At the PBEsol level, GaScGe₂O₇ in C2, monoclinic shows a ΔEf of -2.18 eV per atom.
At the rev-vdW-DF2 level, Ti₄AlSiN₂ in P6̄m2, hexagonal (remark: doubtful: it includes the strain energy of another functional's geometry) shows a ΔEf of -1.31 eV per atom.